formula, space group, case, functional, remark, result
Ag₄Cu, "I4/m, no. 87", "(110) facet, slab thickness = 13.4 Å", HSE12, -, calculated band gap 0.00 eV
TiV₂Mo, "Fm3̄m, no. 225", "(110) facet, slab thickness = 8.6 Å", r2SCAN+SOC, -, work function 4.55 eV
SrMgSe2, R-3m, "(11-20) surface, 10.3 Å film", HSE06, -, ionization potential 4.74 eV
Ca₂Ge₃O₈, "C2/m, no. 12", "(110) facet, slab thickness = 15.4 Å", LDA, doubtful: it includes the strain energy of another functional's geometry, surface energy 1.35 J/m2